First-principles data

Pb6OTe5 (C2/m), +2.4% biaxial strain in the (001) plane
functional: GGA-PBE
volume: 34.3 Å³/atom